* amorphous InGaZnO4 (cooled at 270 K/ps), metal with the most spin at an O vacancy (charge +1): LAK on r2SCAN geometries (remark: not checked against measurements; a learned potential made the glass; the isotropic part lacks core polarization; such forms are almost never the stable ones; most sites may ionize in a larger cell; some sites aren't minima in HSE06) isotropic ¹¹⁵In hyperfine coupling (mean over 13 sites where that is In) 2942 MHz, Fermi-contact term of the ¹¹⁵In hyperfine interaction (lowest value among 13 sites where that atom is In) 1373 MHz, highest ¹¹⁵In Fermi contact hyperfine coupling over 13 sites where the metal in question is In 5251 MHz, scatter (1σ) of the isotropic ¹¹⁵In hyperfine coupling (over 13 sites where that is In) 1325 MHz, isotropic ¹¹⁵In hyperfine coupling (mean over the 9 sites where it's bonded to 4 O) 2958 MHz, isotropic ¹¹⁵In hyperfine coupling (mean over the 3 sites where it's bonded to 5 O) 3173 MHz